| formula | system | theory | remark | result |
|---|---|---|---|---|
| amorphous SiO2 with 4.1 OH per nm² | surface O atom (bonded to H and Si, and to Hf of the adsorbate; 0.3 Å below the adsorbate-free surface's top heavy atom) beside the adsorbed product of the step O-H* + O-Hf(OMe)3* → (O)2Hf(OMe)2* + MeOH (earlier: Hf(OMe)4 monomer binds at O-H and loses OMe as MeOH), coverage 0.69 per nm² | PBEsol ΔSCF on r2SCAN+rVV10 geometries | its lab check passed, but had no case like this; one small patch, and a learned potential made the glass; the surface is metastable, as it has a lower form; the product may have lower forms | O 1s binding energy (referenced to the vacuum level of the adsorbate-free surface, calibrated to one measured line) 539.84 eV; O 1s BE shift from the substrate signal 1.68 eV |
| pristine (0001) facet of α-phase Al<sub>2</sub>O<sub>3</sub> | surface O atom (bonded to 3 Al, and to Al of the adsorbate; level with the adsorbate-free surface's top heavy atom; one of 3 alike) beside reacted AlHMe2 (split into CH3Al (on O), H (on Al) and CH3 (on Al)), θ = 0.73 nm⁻² | r2SCAN ΔSCF on r2SCAN+rVV10 geometries | its lab check passed, but had no case like this; other products may be lower | O 1s binding energy (referenced to the vacuum level of the adsorbate-free surface, calibrated to one measured line) 536.15 eV; O 1s BE shift from the substrate signal 0.81 eV; initial-state term of ΔE<sub>B</sub>(O 1s) relative to the substrate line 0.65 eV; relaxation contribution to the O 1s chemical shift with respect to the substrate peak 0.16 eV |
| HfO<sub>2</sub>(-111) (monoclinic, hydroxylated, 2.3 terminal OH nm⁻² + 2.3 bridging OH nm⁻²) | surface O atom (bonded to 2 Hf, and to Zn of the adsorbate; 0.7 Å below the adsorbate-free surface's top heavy atom) beside the adsorbed product of the step O-H* + ZnEt2 → O-ZnEt* + C2H6, θ = 0.76 nm⁻² | PBEsol ΔSCF on r2SCAN+rVV10 geometries | its lab check passed, but had no case like this; the product may have lower forms | O 1s binding energy (referenced to the vacuum level of the adsorbate-free surface, calibrated to one measured line) 535.29 eV; O 1s BE shift from the substrate signal -0.06 eV |
| a-SiO<sub>2</sub> between two TiN(001) contacts (1.7 extra O/nm²) | O atom (bonded to 2 Si at 1.62 to 1.71 Å with an angle of 96°; 2.6 Å from the defect's centre; 3.8 Å into the amorphous SiO2 from the electrode's outer plane) at interstitial O (2.0 Å into the amorphous SiO2 from the electrode's outer plane) in a stack | PBEsol ΔSCF on r2SCAN geometries | atoms' shifts narrowly missed their lab check; one small model of the interface; the oxide's binding energies are probably too high | O 1s binding energy relative to the Fermi level, calibrated to one measured line 531.33 eV |
| O-covered Ir(111) (0.25 ML, fcc sites, 2×2) | surface O atom (bonded to 3 Ir, and to Al of the adsorbate; 0.1 Å above the adsorbate-free surface's top heavy atom) beside intact adsorbed AlMe2Cl, θ = 0.98 nm⁻² | PBEsol ΔSCF on r2SCAN+rVV10 geometries | its lab check passed, but had no case like this; at best metastable, as a reacted form is lower | O 1s binding energy (referenced to the Fermi level, calibrated to one measured line) 530.80 eV |
| Ru(0001)-p(2×2)-O (θ = 1/4, hcp sites) | O atom (in CO; bonded to C) of reacted Cr(CO)6 (split into C5CrO5 (on Ru) and CO (on Ru)), θ = 0.99 nm⁻² | RPBE ΔSCF on r2SCAN+rVV10 geometries | its lab check passed, but had no case like this; other products may be lower | O 1s binding energy (referenced to the Fermi level, calibrated to one measured line) 531.70 eV |
| pristine surface of amorphous InGaZnO<sub>4</sub> | surface O atom (bonded to 2 Zn, and to Si of the adsorbate; 0.6 Å below the adsorbate-free surface's top heavy atom) beside reacted Si(OEt)4 (split into C6H15O3Si (on O and Zn) and C2H5O (on Zn)), θ = 0.86 nm⁻² | r2SCAN ΔSCF on r2SCAN+rVV10 geometries | its lab check passed, but had no case like this; one small patch, and a learned potential made the glass; other products may be lower | O 1s binding energy (referenced to the vacuum level of the adsorbate-free surface, calibrated to one measured line) 537.37 eV; O 1s BE shift from the substrate signal 1.34 eV; initial-state term of ΔE<sub>B</sub>(O 1s) relative to the substrate line 0.58 eV; relaxation contribution to the O 1s chemical shift with respect to the substrate peak 0.76 eV |
| Si(100)-(2×1) slab with one OH at the same end of every dimer in a row and one H at the opposite end | surface O atom (bonded to Si, and to Hf of the adsorbate; level with the adsorbate-free surface's top heavy atom) beside the adsorbed product of the step O-H* + HfCl4 → O-HfCl3* + HCl, θ = 0.85 nm⁻² | r2SCAN ΔSCF on r2SCAN+rVV10 geometries | its lab check passed, but had no case like this; the product may have lower forms | O 1s binding energy (referenced to the vacuum level of the adsorbate-free surface, calibrated to one measured line) 535.51 eV |